According to LAK on r2SCAN geometries, a Ga atom (bonded to 4 O; 3.33 Å from the defect) at an O vacancy holding two H (charge +2; as one H on metal and a hydroxyl; the missing O was bonded to 2 In and 1 Ga; nearest metals Ga at 1.9 Å, In at 2.0 Å, In at 2.3 Å, Ga at 3.3 Å and Zn at 3.6 Å) in InGaZnO₄ quenched into the amorphous state at 3 K ps⁻¹ (remark: such values missed their lab check; a learned potential made the glass) has a C_Q (e²qQ/h) of ⁷¹Ga of -13.6 MHz.